compound & system & theory & remark & spin density integrated over the atom's Voronoi cell [electrons] \\
\hline
diamond cubic Si & pair made of substitutional Ge and the C interstitial, charge +1, spin 1/2, about Cs symmetry, nucleus: Ge with 4 Si at 2.41 to 2.50 Å, part of the defect, 3.81 Å from the atom with the most spin & r²SCAN on HSE06 geometries & sensitive to the k-mesh & 0.000 \\